Computed values

| Compound | Space group | Case | Theory | Result |
|---|---|---|---|---|
| Zr-Ta-Al compound ZrTa2Al4 | I4/mmm | neutral tantalum-site vacancy, 28-site supercell | BLYP | electronic density of states near the Fermi level (within about 0.4 eV) 0.534 states/eV per atom |
| Ti-Al compound TiAl2 | I41/amd | (001) facet, film thickness 6.0 Å | r2SCAN meta-GGA | mean NN distance 2.733 Å; vertical distance between the film's topmost and bottommost nuclei 4.154 Å; minimum interatomic distance 2.698 Å |